Relaxed structures from a DFT study of interstitial B near the interface of amorphous Al2O3 on amorphous InGa3Zn2O8

They can include metastable forms and reference structures, such as a clean host or a free molecule. Learned potentials proposed many of the starting structures, and made any amorphous part.

A periodic cell (Al52BGa30In10O158Zn20, charge +1), relaxed in HSE06:
271
Lattice="11 0 0 0 11 0 0 0 25.3497" pbc="T T T"
O 7.856 9.281 0.196
In 2.513 3.877 0.296
O 0.324 9.973 0.305
Zn 7.203 0.105 0.599
O 5.638 7.098 0.644
Zn 3.608 0.709 0.658
Ga 3.619 7.28 0.949
Ga 5.873 5.224 1.024
Ga 9.595 9.111 0.951
O 5.818 3.187 1.127
O 3.826 5.347 1.157
O 1.658 7.807 1.213
B 8.749 4.652 1.377
O 0.075 1.22 1.637
O 7.781 5.535 1.622
In 0.364 6.238 1.566
O 2.997 2.311 1.672
Zn 0.09 3.121 1.702
O 3.345 10.163 1.746
Zn 1.507 9.735 1.858
O 9.916 4.689 2.044
O 6.205 0.365 2.236
O 8.938 10.491 2.17
O 1.425 4.461 2.399
O 9.903 7.782 2.381
Ga 5.994 2.127 2.589
O 3.949 7.791 2.747
O 5.697 5.451 3.012
Ga 10.239 0.424 3.091
Zn 3.918 4.653 3.061
O 7.13 8.08 3.117
Zn 8.455 6.706 3.21
Ga 2.792 2.059 3.471
Ga 5.57 7.28 3.485
O 0.404 9.923 3.529
Ga 3.851 9.922 3.473
In 7.229 10.065 3.549
O 7.439 2.604 3.619
O 4.615 2.684 3.796
O 0.901 6.725 3.796
Zn 7.101 4.466 3.974
Ga 10.775 8.198 3.995
O 2.869 0.405 4.132
Ga 1.28 4.803 4.211
O 10.081 1.791 4.31
Zn 2.775 7.181 4.307
O 5.363 9.78 4.47
O 1.773 2.947 4.696
O 3.076 5.27 4.717
O 8.399 5.604 4.75
Ga 8.297 1.696 5.048
O 2.863 8.969 4.987
O 8.558 10.781 4.965
Zn 1.561 10.463 5.118
O 5.003 7.279 5.239
Ga 5.307 2.572 5.543
O 10.075 8.112 5.646
O 6.048 4.228 5.725
O 6.541 1.252 5.834
Zn 10.69 2.87 5.881
O 0.467 4.723 5.885
Ga 4.467 8.882 6.036
Zn 4.792 5.71 6.247
O 8.746 2.882 6.474
Zn 10.725 6.403 6.642
In 2.357 3.872 6.673
In 7.798 5.073 6.701
In 9.145 9.706 6.709
O 0.54 10.361 6.682
O 3.979 2.487 6.787
O 4.458 10.519 6.986
Ga 6.246 10.929 7.118
O 7.099 9.323 7.222
O 1.369 7.136 7.435
O 0.922 2.475 7.524
O 6.197 6.166 7.647
O 3.64 5.128 7.731
O 9.316 5.859 7.77
Ga 0.855 8.811 7.761
Zn 1.496 0.599 7.851
O 4.16 8.169 7.853
O 9.009 0.334 8.111
In 8.079 2.213 8.438
Ga 4.497 1.972 8.475
O 10.118 8.861 8.459
O 6.176 1.191 8.55
Zn 2.909 6.774 8.689
Ga 3.857 9.898 8.724
O 7.146 4.083 8.793
In 6.162 7.949 8.787
Ga 5.4 4.927 8.905
O 1.991 9.707 8.852
O 3.201 0.827 8.98
Ga 0.367 2.76 9.308
Zn 8.862 5.085 9.462
O 9.623 3.214 9.566
O 4.558 3.356 9.676
O 5.444 9.748 9.702
O 0.266 0.928 9.824
O 1.64 3.985 9.841
Ga 9.623 10.959 9.831
Ga 9.479 7.915 9.879
O 4.835 6.352 9.976
O 7.748 7.384 9.984
Zn 1.947 0.125 10.438
Zn 6.33 0.249 10.539
O 8.205 1.01 10.569
O 10.014 6.303 10.573
O 2.068 6.985 10.593
Ga 3.12 3.372 10.836
O 9.803 9.479 10.986
In 0.775 5.454 11.183
O 2.985 9.811 11.329
O 2.482 1.805 11.585
In 9.148 2.552 11.702
Zn 7.897 6.349 11.767
Ga 4.479 6.375 11.784
Ga 2.212 8.294 11.91
O 10.975 3.559 11.959
O 3.567 4.695 12.049
O 5.346 1.022 12.051
O 8.192 4.433 12.114
O 6.111 6.891 12.435
Zn 3.735 0.116 12.551
Ga 9.877 9.081 12.826
O 10.336 1.107 12.857
Ga 1.127 1.541 12.865
O 3.51 7.466 12.981
O 8.514 7.846 12.995
O 0.652 8.315 13.008
O 0.67 5.624 13.293
Ga 6.202 1.842 13.413
O 2.015 0.055 13.534
O 8.046 2.093 13.621
Ga 6.754 8.238 13.555
O 6.008 3.651 13.676
Al 0.066 4.043 13.676
Zn 4.138 4.132 13.772
Al 7.83 4.077 13.817
O 6.556 10.027 13.789
O 1.296 2.863 14.091
Al 0.734 7.038 14.278
O 9.736 10.018 14.406
Ga 9.463 0.934 14.595
O 9.562 4.017 14.584
O 7.523 5.579 14.794
Al 3.767 7.479 14.835
O 4.24 5.691 15.021
O 5.538 1.344 15.118
O 5.81 7.594 15.103
O 3.398 9.28 15.091
Al 2.033 10.447 15.172
O 2.119 6.765 15.271
O 10.354 7.256 15.31
Al 6.497 10.827 15.326
O 3.325 3.414 15.5
Al 5.91 5.768 15.631
Al 8.799 6.468 15.735
O 8.097 0.343 15.911
O 10.568 1.89 15.895
Al 1.469 2.498 15.861
Al 2.59 5.106 15.884
Al 9.98 8.971 15.881
O 2.303 0.943 16.045
O 8.316 8.201 16.089
O 0.689 9.627 16.052
Al 4.824 2.679 16.165
O 0.887 4.26 16.155
Al 9.891 3.554 16.394
O 5.868 4.101 16.487
O 5.778 9.784 16.525
Al 6.64 8.195 16.73
Al 4.112 9.34 16.732
O 8.179 2.837 16.931
O 9.067 5.158 16.926
O 4.118 7.627 16.989
O 6.779 6.346 17.17
Al 7.409 4.381 17.341
Al 8.068 1.183 17.477
O 4.379 1.89 17.637
O 2.727 5.295 17.619
O 2.926 10.162 17.614
O 1.623 2.501 17.818
Al 1.178 9.579 17.795
Al 2.745 0.983 17.912
Al 2.968 6.965 18.141
O 10.382 3.437 18.24
Al 1.269 4.329 18.212
O 10.302 9.074 18.181
O 6.641 0.575 18.334
O 1.499 7.92 18.257
O 9.456 0.789 18.5
O 6.958 8.506 18.453
O 0.975 0.176 18.612
Al 0.018 1.784 18.571
O 0.214 5.707 18.605
Al 7.361 6.811 18.913
Al 9.579 5.026 18.979
Al 10.852 7.404 18.996
O 7.625 4.696 19.072
O 9.091 6.814 19.124
Al 5.2 1.468 19.164
Al 6.486 10.013 19.379
Al 9.567 10.225 19.365
O 3.496 0.85 19.647
O 4.831 9.301 19.619
O 3.603 6.785 19.755
O 1.989 4.235 19.992
O 6.068 6.381 20.04
O 6.017 2.836 20.072
O 8.066 10.027 20.233
O 0.544 1.868 20.295
Al 6.217 4.636 20.422
Al 1.078 0.118 20.493
O 5.783 0.374 20.611
Al 5.022 7.778 20.6
O 2.177 9.692 20.58
O 9.889 4.681 20.749
Al 3.06 5.455 20.742
O 0.276 7.437 20.725
Al 3.865 10.38 20.675
O 10.527 10.299 20.809
Al 1.447 3.037 21.183
O 4.478 4.544 21.32
Al 6.588 1.74 21.396
Al 1.847 8.112 21.531
Al 0.246 5.769 21.584
O 6.383 8.482 21.578
O 8.29 2.12 21.831
O 3.724 8.251 21.846
Al 8.844 3.874 21.904
O 7.283 4.751 21.904
O 2.01 6.268 21.884
Al 7.748 9.439 21.873
O 2.816 2.356 22.119
O 1.131 0.319 22.29
O 0.748 4.061 22.386
O 4.006 10.89 22.509
Al 4.215 3.314 22.553
Al 10.763 10.105 22.604
O 9.234 8.951 22.733
O 5.696 2.353 22.797
O 7.212 10.94 22.866
Al 2.579 0.818 23.026
O 10.296 6.007 23.075
O 0.942 8.771 23.077
Al 8.522 1.15 23.349
Al 6.688 5.678 23.307
O 5.161 6.391 23.311
Al 4.321 7.873 23.426
Al 5.478 10.733 23.492
O 9.357 3.663 23.6
Al 9.463 7.415 23.634
O 10.057 0.427 23.824
Al 0.034 4.325 23.956
O 7.758 6.952 24.01
O 5.496 9.079 24.128
O 4.036 3.374 24.314
O 6.623 4.393 24.571
O 3.023 7.93 24.622
O 2.143 0.738 24.703
Al 5.688 2.624 24.69
O 7.682 1.792 24.805
Al 1.172 8.365 24.818
O 5.288 0.804 24.919
O 0.465 2.809 25.03
Al 6.704 8.073 24.976
Ga 8.296 3.54 25.115
O 1.009 5.286 25.121
O 10.367 7.736 25.129
Al 0.394 0.9 25.174

A periodic cell (Al104BGa60In20O316Zn40, charge +3), relaxed in HSE06:
541
Lattice="11 11 0 -11 11 0 0 0 25.3497" pbc="T T T"
O 7.896 9.27 0.094
O -3.141 9.336 0.212
O 0.224 20.842 0.177
Ga -2.649 3.958 0.3
O 0.262 9.935 0.291
In 2.554 3.938 0.444
In 2.643 14.875 0.458
Zn 7.479 11.182 0.575
O -5.426 7.196 0.678
Zn -3.546 11.219 0.671
Zn -7.404 11.692 0.681
Zn 3.577 11.692 0.668
Ga -5.358 16.154 0.94
Ga -1.462 19.983 0.879
O 3.796 5.527 1.023
O 6.159 7.035 0.964
Ga 3.246 7.329 1.024
Ga -1.424 9.075 0.96
Ga 5.557 16.259 0.979
Ga 3.469 18.359 0.967
O 1.541 18.745 1.143
O -2.081 5.519 1.153
In -0.058 6.169 1.233
O 1.433 7.665 1.15
O -5.248 14.156 1.158
O 5.795 14.234 1.212
O 3.708 16.49 1.198
In 0.178 17.122 1.27
O -1.938 2.878 1.606
O 0.342 0.922 1.723
Zn 0.004 2.851 1.712
O -7.731 10.112 1.704
O 3.235 10.091 1.674
O -8.038 13.309 1.675
O 2.973 13.286 1.702
O -2.13 14.634 1.676
Zn -9.594 9.785 1.826
O 0.22 11.979 1.821
Zn 1.366 10.172 1.937
Zn -0.319 13.873 1.896
O -2.069 10.532 2.137
O 8.956 10.469 2.093
O 6.28 11.373 2.111
O -4.757 11.353 2.19
O -1.073 18.647 2.175
O 0.809 4.487 2.336
O -1.127 7.779 2.356
O 0.708 15.443 2.404
O 4.07 7.802 2.627
Ga -4.993 13.094 2.613
Ga 6.056 13.103 2.593
O -4.987 5.55 2.807
Zn -2.698 6.429 2.827
O -7.068 7.847 2.752
O -4.896 16.31 2.823
Ga 5.825 7.208 2.916
O -3.767 8.021 3.105
Ga 10.219 11.351 3.117
Zn -3.028 15.303 3.235
Zn -2.255 3.652 3.308
Ga -0.828 11.306 3.287
Ga -5.396 7.315 3.356
O 7.345 8.095 3.35
Ga -7.183 9.854 3.431
Ga 3.851 9.864 3.379
In -3.75 10.022 3.494
In 7.254 10.129 3.477
Ga -8.181 13.024 3.468
Ga 2.84 13.032 3.493
O 0.349 20.817 3.54
O 0.354 9.841 3.633
O -3.698 13.537 3.832
Ga -0.253 19.054 3.797
O 1.054 6.745 3.88
O 7.304 13.431 3.905
O -6.362 13.521 3.87
O 4.673 13.532 3.861
Zn 4.797 15.578 3.906
O 0.981 17.721 3.851
Ga -0.216 8.058 3.955
O 2.789 11.325 4.022
Zn -6.171 15.59 4.034
Ga 1.294 4.848 4.094
O -8.182 11.338 4.09
Ga 1.282 15.809 4.112
O -0.976 1.869 4.219
Zn 2.965 7.115 4.229
O -2.279 5.23 4.32
O -0.96 12.862 4.285
Zn 2.827 18.127 4.315
O -5.619 9.742 4.382
O 5.393 9.906 4.356
O 1.753 2.961 4.583
O 1.788 13.957 4.623
Zn -2.746 18.104 4.625
O 3.13 5.196 4.683
O 3.119 16.205 4.667
O -2.505 16.29 4.752
O 3.001 8.91 4.918
O -2.32 10.732 4.875
O 8.69 10.728 4.905
O 5.18 7.217 4.989
O -8.085 8.92 5.017
Zn -9.443 10.336 5.089
Zn 1.636 10.3 5.133
Ga -2.696 12.628 5.118
O -5.911 7.22 5.162
Ga 8.332 12.557 5.205
O -1.18 18.984 5.412
O -0.924 8.025 5.63
Ga -5.605 13.4 5.6
Ga 5.494 13.452 5.568
O 5.934 15.255 5.614
O -5.158 15.182 5.736
Zn -0.246 2.898 5.843
O 0.553 4.709 5.838
O 0.519 15.692 5.832
Ga 4.676 8.854 5.854
Zn -0.303 13.9 5.862
Ga -6.441 8.849 5.975
O -4.364 12.122 5.992
O 6.68 12.169 6.111
In -3.172 4.982 6.225
Zn 4.783 5.992 6.386
Zn 4.818 16.832 6.412
O -2.199 2.859 6.493
In 2.449 3.859 6.545
O -2.235 13.791 6.544
Zn -0.229 6.342 6.614
In 2.438 14.849 6.554
In -3.299 15.773 6.632
In -1.843 9.589 6.673
In 9.187 9.664 6.694
O 0.628 10.281 6.719
O 4.062 13.443 6.737
Zn -0.264 17.256 6.685
O 0.498 21.247 6.651
O -7.023 13.372 6.771
O 4.555 10.435 6.924
O -6.463 10.438 6.982
O -3.873 9.186 7.188
O 7.148 9.199 7.169
Ga -4.684 10.815 7.295
O 0.974 2.429 7.45
Ga 6.31 10.816 7.36
O 1.361 18.051 7.389
O -1.804 5.745 7.478
O 1.334 7.06 7.534
O 0.948 13.489 7.476
O -1.799 16.763 7.621
O 3.661 5.101 7.724
O -4.69 6.023 7.652
O 4.249 8.042 7.693
O 3.634 16.081 7.74
O -4.737 17.081 7.65
O -6.794 8.061 7.797
Ga 0.877 8.755 7.83
Zn -9.523 11.537 7.805
Zn 1.487 11.622 7.783
Ga 0.874 19.718 7.761
O -2.082 11.227 8.074
O 8.918 11.266 8.134
O -0.888 19.693 8.349
Ga 4.456 12.924 8.449
O -0.869 8.886 8.509
Ga -6.536 12.907 8.477
In -2.928 13.126 8.51
In 8.062 13.221 8.48
Ga 3.873 9.777 8.58
O -4.853 12.132 8.649
Zn 2.898 6.72 8.727
Ga -7.124 9.803 8.682
O 6.142 12.17 8.678
Zn 2.907 17.696 8.684
In -4.804 7.833 8.763
In 6.184 7.857 8.772
O -8.988 9.608 8.825
O -3.886 14.985 8.768
O -7.811 11.722 8.932
O 3.162 11.728 8.86
Ga -5.628 15.854 8.879
O -3.858 3.996 9.032
O 2.086 9.488 8.953
Ga 5.468 15.835 8.955
Ga 0.389 2.749 9.213
Zn -2.197 5.137 9.247
Ga 0.372 13.731 9.259
Zn -2.145 16.066 9.362
O -1.332 3.225 9.53
O -5.509 9.675 9.637
O 5.484 9.726 9.566
O -1.369 14.188 9.559
O 0.273 0.892 9.732
O 0.286 11.86 9.709
O -6.473 14.299 9.666
O 4.504 14.297 9.658
O 1.631 3.954 9.843
Ga -1.354 10.878 9.77
O 1.617 14.961 9.843
Ga -1.527 18.884 9.848
O 4.838 6.312 9.948
Ga -1.484 7.905 9.938
Ga 9.592 11.013 9.867
O -6.126 6.292 9.973
O -3.206 7.313 9.968
O -3.244 18.322 9.985
O -0.906 6.238 10.369
Zn -9.056 11.081 10.389
Zn 1.989 11.059 10.379
O -2.761 11.965 10.546
O -0.956 17.257 10.464
Zn -4.688 11.196 10.563
Zn 6.279 11.271 10.554
O 8.204 12.059 10.59
O 2.096 17.947 10.58
O 2.153 6.915 10.678
Ga 3.099 3.346 10.834
Ga 3.098 14.355 10.836
O -1.203 20.463 10.916
O -1.194 9.461 11.02
In 0.76 5.412 11.206
In 0.767 16.423 11.163
O -8.005 9.788 11.302
O 2.997 9.816 11.398
O -8.531 12.753 11.537
O 2.448 12.777 11.545
In -1.839 2.658 11.679
Zn -3.167 6.339 11.75
In -1.858 13.526 11.701
Ga 4.409 6.372 11.754
Zn -3.163 17.31 11.753
Ga 4.457 17.364 11.774
Ga 2.211 8.295 11.936
Ga 2.205 19.281 11.883
O 3.569 4.662 12.044
O -0.036 14.529 11.972
O 3.556 15.676 12.049
O -0.013 3.59 12.059
O -2.833 4.476 12.139
O -5.656 11.989 12.067
O 5.334 12.032 12.076
O -2.814 15.419 12.132
O -4.925 6.936 12.428
O 6.061 6.886 12.414
Zn -7.314 11.132 12.53
Zn 3.721 11.137 12.59
O -0.705 1.105 12.787
Ga 1.081 1.536 12.8
Ga -1.152 20.071 12.763
Ga -1.135 9.095 12.876
O -0.669 12.098 12.877
Ga 1.116 12.566 12.859
O 3.51 7.473 13.009
O -2.497 7.844 12.993
O 0.646 8.348 13.025
O 3.47 18.442 12.983
O -2.522 18.844 12.951
O 0.625 19.303 12.959
O 0.699 5.67 13.309
O 0.659 16.616 13.268
Ga -4.807 12.826 13.427
Ga 6.19 12.885 13.421
Ga 6.713 8.233 13.526
O -9.042 11.031 13.496
Ga -4.252 8.249 13.572
O 2.02 11.113 13.574
O -2.959 13.095 13.633
O 8.034 13.133 13.621
O -5.005 14.636 13.706
O 5.983 14.686 13.698
Al 0.044 15.045 13.673
Al -3.176 4.11 13.833
Al 0.158 4.089 13.827
Zn 4.127 4.139 13.777
O -4.423 10.039 13.823
O 6.527 10.018 13.79
Al -3.184 15.067 13.834
Zn 4.104 15.154 13.795
O 1.371 2.809 14.028
O 1.285 13.883 14.109
Al 0.724 18.034 14.238
Al 0.738 7.079 14.301
O 9.698 10.036 14.325
O -1.275 10.029 14.458
Ga 9.438 11.975 14.539
O -1.457 4.068 14.58
Ga -1.534 11.939 14.619
O -1.447 15.053 14.61
O -3.5 5.613 14.809
Al -7.268 7.486 14.834
Al 3.762 7.506 14.842
O -3.499 16.571 14.823
O 4.217 5.705 15.036
O -5.227 7.615 15.113
O 5.801 7.599 15.113
O -7.639 9.286 15.088
O 3.405 9.314 15.119
Al -9.006 10.454 15.14
O -5.468 12.349 15.139
O 5.521 12.367 15.128
O 4.205 16.707 15.052
Al 2.048 10.494 15.194
O -0.674 18.264 15.248
O 2.119 6.829 15.307
O -0.641 7.301 15.339
Al 6.478 10.844 15.314
O 2.078 17.772 15.283
Al -4.502 10.84 15.359
O 3.318 3.431 15.514
O 3.295 14.442 15.544
Al -5.116 5.791 15.64
Al -2.2 6.503 15.713
Al -5.116 16.777 15.65
Al -2.207 17.467 15.723
O -0.446 1.93 15.846
Al 1.497 2.529 15.799
Al -1.06 19.986 15.759
O 0.851 4.312 15.871
Al 2.556 5.14 15.865
O -2.909 11.376 15.945
O 8.087 11.369 15.883
O -0.436 12.92 15.918
Al 1.461 13.525 15.884
Al 2.562 16.128 15.931
Al -1.017 9.004 15.961
O -8.723 11.946 16.023
O 0.634 20.633 16.034
O -2.704 8.219 16.092
O 0.71 9.677 16.064
O 2.312 11.983 16.095
O -2.685 19.204 16.093
Al -6.183 13.695 16.166
Al 4.812 13.705 16.187
O 0.853 15.287 16.204
Al -1.131 3.597 16.356
Al -1.106 14.587 16.413
O 5.78 9.807 16.535
O -5.151 15.117 16.521
O 5.849 15.129 16.497
O -5.245 9.799 16.551
Al -4.372 8.207 16.739
Al 6.63 8.213 16.727
Al -6.918 9.353 16.726
Al 4.111 9.364 16.757
O -2.832 2.897 16.919
O -1.945 5.21 16.931
O -6.94 7.643 17.003
O 4.121 7.653 17.036
O -2.815 13.889 16.954
O -1.93 16.205 16.973
O -4.268 6.372 17.187
O -4.242 17.361 17.2
Al -3.614 4.437 17.349
Al 8.05 12.238 17.436
Al -3.611 15.42 17.368
Al -2.933 12.233 17.497
O 2.667 5.312 17.61
O -8.106 10.172 17.612
O -6.655 12.903 17.635
O 1.626 2.59 17.743
O 2.962 10.215 17.664
O 4.389 12.968 17.693
O 2.665 16.323 17.683
Al 1.203 9.64 17.791
Al 1.13 20.61 17.774
Al -8.291 12.008 17.866
O 1.614 13.542 17.87
Al 2.767 12.044 17.954
O -0.726 9.132 18.124
O -0.583 3.51 18.177
Al 2.939 6.986 18.157
Al 2.921 18.003 18.166
Al 1.292 4.357 18.338
O 1.492 7.983 18.264
O 6.63 11.649 18.317
O -4.379 11.652 18.343
O -0.616 14.486 18.284
Al 1.207 15.352 18.264
O 1.443 18.956 18.309
O -0.716 20.136 18.256
Al 0.012 1.847 18.501
O -4.057 8.526 18.464
O 6.927 8.544 18.456
O -10.027 11.244 18.532
O -1.539 11.84 18.514
O 9.449 11.873 18.453
O 0.236 5.759 18.599
Al 0.023 12.815 18.618
O 0.988 11.202 18.652
O 0.19 16.76 18.751
Al -1.427 5.088 18.92
Al -3.652 6.823 18.927
Al -3.691 17.857 18.934
Al -0.151 7.46 18.975
Al -1.468 16.056 18.996
Al -0.234 18.477 18.98
O -3.384 4.781 19.076
O -1.907 6.88 19.089
O -3.405 15.707 19.115
Al -5.845 12.543 19.17
Al 5.238 12.59 19.231
O -1.96 17.845 19.17
Al -4.537 10.048 19.338
Al 6.461 10.092 19.329
Al -1.443 10.268 19.363
Al 9.545 10.346 19.356
O -6.198 9.326 19.6
O 4.837 9.349 19.698
O -7.612 11.918 19.659
O 3.472 11.965 19.7
O 3.548 6.817 19.788
O 3.535 17.84 19.795
O 2.02 4.269 20.073
O -4.951 6.419 20.079
O 6.047 6.426 20.095
O 1.86 15.272 20.141
O 0.603 1.95 20.202
O -2.965 10.11 20.214
O 8.034 10.131 20.2
O -5.1 13.887 20.16
O 6.096 13.884 20.181
O 0.539 12.884 20.344
Al -9.821 11.223 20.396
Al 1.106 11.12 20.52
Al -4.818 15.678 20.492
Al 6.266 15.674 20.514
Al -5.973 7.827 20.608
O -8.795 9.745 20.57
O -5.32 11.402 20.566
O 5.757 11.453 20.606
O -1.098 4.751 20.654
O 0.284 7.512 20.706
Al 5.022 7.835 20.662
O 2.261 9.728 20.674
Al -7.091 10.471 20.651
Al 3.925 10.529 20.699
O -0.432 21.503 20.749
Al 3.028 5.535 20.845
O -0.455 10.303 20.791
O -1.154 15.658 20.774
Al 3.037 16.474 20.763
O 0.099 18.635 20.766
Al 1.419 3.058 21.23
Al 1.418 13.998 21.317
O 4.438 15.581 21.356
Al 1.943 19.175 21.437
O 4.484 4.725 21.512
Al 0.125 5.856 21.532
Al -4.472 12.684 21.456
Al 1.846 8.14 21.581
O -4.661 8.588 21.589
Al 6.694 12.739 21.564
Al 0.237 16.544 21.582
O 6.396 8.536 21.666
O -2.758 13.096 21.681
O 1.862 17.331 21.795
O -7.285 8.232 21.874
Al -3.305 9.572 21.872
Al 7.63 9.697 21.877
Al -2.231 14.792 21.852
O -3.709 4.903 22.025
O 1.868 6.235 21.96
O 3.741 8.052 21.964
O 8.378 13.41 21.967
O -3.72 15.786 21.967
Al -2.017 4.272 22.098
O -9.826 11.488 22.225
O -8.191 13.487 22.241
O 1.108 11.373 22.312
O 2.803 13.428 22.284
Al -0.695 19.011 22.288
O 0.473 3.938 22.393
O -6.988 10.939 22.479
O 0.601 15.021 22.524
Al -0.331 21.579 22.543
O 9.236 9.334 22.581
Al -0.292 10.15 22.603
O 3.99 10.902 22.553
O -1.826 9.024 22.694
Al -6.758 14.409 22.663
Al 4.241 14.397 22.662
O -1.143 5.972 22.812
O -3.868 11.099 22.816
O 7.072 11.171 22.773
O -5.281 13.444 22.847
O -0.904 17.363 22.848
O 5.738 13.497 22.863
O 0.796 19.817 22.944
Al -8.377 11.872 23.045
O 0.911 8.814 23.073
Al 2.557 11.825 23.093
Al -4.356 5.763 23.432
O -5.933 6.367 23.393
Al -2.412 12.441 23.385
Al -4.117 16.712 23.42
Al -6.696 7.894 23.469
Al -5.543 10.77 23.524
O -1.75 14.345 23.529
Al -1.686 7.461 23.551
Al 4.381 8.023 23.565
Al 5.467 10.84 23.572
Al 8.747 12.843 23.604
O 5.573 6.749 23.793
O -1.008 11.435 23.823
O 10.094 11.695 23.879
O -1.658 3.633 23.968
O -3.358 7.103 24.023
Al 0.133 3.955 24.077
O -5.549 9.124 24.144
O -2.901 17.851 24.1
Al -0.034 15.042 24.197
B -1.474 17.513 24.248
O 5.531 9.208 24.262
O -6.879 14.503 24.414
O 4.158 14.524 24.421
O 2.93 19.016 24.569
O 3.003 8.049 24.667
O -8.837 11.531 24.677
O -4.242 15.489 24.743
O -4.275 4.604 24.836
Al 1.1 8.421 24.826
O 2.049 11.789 24.75
Al -5.252 13.574 24.752
Al 5.782 13.628 24.77
Al 1.121 19.375 24.758
Al 6.757 7.983 24.915
O -5.803 11.843 24.902
O 5.152 11.915 24.923
O -3.356 12.889 24.888
O 7.573 12.931 24.91
O -0.661 18.566 24.877
O 0.981 5.161 25.006
O -0.692 7.727 24.994
Al -4.347 8.178 25.05
O 1.202 16.062 25.02
O -1.303 16.272 25.011
O 0.637 2.612 25.106
Al 0.473 0.772 25.235
Al 0.298 11.829 25.236
O 0.07 13.623 25.229
Ga -2.584 14.717 25.283
